First-principles data

the aqueous cleavage of the Y-O bond of YCl2(H2O)-OY(OH)2(H2O) (a cluster model of Y2O3) by H2O2 (keeping its O-O bond), 3 further explicit waters, etchant at 1 mol/L, a path on which the metal first binds the new group
functional: ωB97M-V/C-PCM//B3LYP-D4
remark: this method missed its lab check; the change with temperature is unreliable; the metal has fewer neighbors than in many solids, so may react far more easily than its film; the metal may hold too few waters; ωB97M-V's barriers on metals are below measured ones; forms with a further bridge, which can be much lower, were left out
per-bond log10 TST rate (rate in s⁻¹) for 1 M etchant at T = 80 °C: 4.4